Computed values

Task: estimate the hybrid DFT (HSE06) result for hexagonal BaFe$_2$H$_6$(10$\bar{1}$1) surface in P6/mmm (6.2 Å slab).
Answer: computed energy gap 0.00 eV

Task: estimate the DFT (PBEsol) result for cubic Mn$_2$IrSi in F$\bar{4}$3m.
Answer: magnetization M 0.75 μB per atom